r²SCAN gives an O atom (bonded to 1 Ga and 3 Zn; 3.19 Å from the defect) at interstitial H (charge -1; as H on metal; nearest metals Zn at 1.6 Å, Zn at 1.7 Å, Zn at 2.9 Å, Zn at 3.1 Å and Ga at 3.2 Å) in amorphous gallium zinc oxide with an atomic Ga:Zn ratio of 1:2 (remark: not checked against measurements; a learned potential made the glass; usually not the lowest form at this charge; without the cell's charged background, about 0.2 eV higher per unit of positive charge; with the core hole its sign may differ) an initial-state contribution to the O 1s binding energy shift from the average over O atoms in the defect-free film of -0.19 eV and a ΔE_B(O 1s, initial state) with respect to the same site in the defect-free cell of -0.17 eV. r²SCAN predicts that an O atom (neighbours Ga at 1.86 Å (which has 4 O), Ga at 1.87 Å (5 O), Ga at 1.91 Å (4 O); 3.06 Å from the defect) at an O vacancy (charge +2; the missing O was bonded to 2 Ga; nearest metals Ga at 1.9 Å, Ga at 2.7 Å, Ga at 2.8 Å, In at 2.8 Å and Ga at 3.1 Å) in amorphous indium gallium oxide with an atomic In:Ga ratio of 1:2 (remark: not checked against measurements; a learned potential made the glass; without the cell's charged background, about 0.2 eV higher per unit of positive charge; with the core hole its sign may differ) has an initial-state contribution to the O 1s binding energy shift from the average over O atoms in the defect-free film of 0.35 eV and a ΔE_B(O 1s, initial state) with respect to the same site in the defect-free cell of -0.34 eV.